Computed values

r2SCAN meta-GGA run on CuAgZn6 intermetallic [P-6m2] finished: absorption cross section per unit volume of a small sphere in water from 400 to 700 nm = 9.5 μm²/μm³, absorption cross section per unit volume of a small sphere in water from 700 to 1350 nm = 5.0 μm²/μm³
r2SCAN meta-GGA run on potassium nickel neptunium selenide (K2Ni2NpSe4) [C2/m] finished: formation enthalpy = -1.17 eV/atom
r2SCAN+rVV10 run on rubidium samarium telluride (RbSmTe2) [R-3m] finished: in-plane (ab) electron effective mass = 0.42 m₀, electron m* (∥ c) = 0.72 m₀
r2SCAN meta-GGA run on BaMg3Ag intermetallic [P21/m] (remark: metallic, and in good metals electrons carry most of the heat) finished: B/G ratio = 3.02, longitudinal sound velocity = 3.40 km s⁻¹, transverse speed of sound = 1.63 km s⁻¹, Debye velocity = 1.83 km s⁻¹, θD = 180 K, minimum lattice thermal conductivity = 0.40 W/m·K
r2SCAN shifted to the HSE06 gap run on calcium oxide (CaO2) [I4/mmm] finished: direct optical absorption onset E_onset at 1 μm⁻¹ = 5.13 eV, theoretical energy difference ΔE (absorption onset minus band gap) = 0.10 eV, direct optical absorption onset E_onset at 10 μm⁻¹ = 5.78 eV, direct optical absorption coefficient α at λ = 589 nm = 0.00 per μm, limiting efficiency of a 0.5-micrometre-thick solar cell based on the direct absorption spectrum = 0.0 %
r2SCAN meta-GGA run on magnesium scandium hafnium oxide (MgSc2HfO6) [R3] finished: E_hull = 49 meV/atom, cohesion energy = 6.93 eV/atom, D_calc = 5.58 g/cc, ΔHf (incl. SOC) = -3.614 eV/atom
HSE06 hybrid DFT run on InAlS2 [C2/m] finished: theoretical E_gap = 2.05 eV
r2SCAN shifted to the HSE06 gap run on bismuth tungsten oxide (Bi6WO12) [R-3] finished: real part of the refractive index at 589 nm with the electric field perpendicular to c = 2.54, refractive index at 589 nm for light polarized along c = 2.50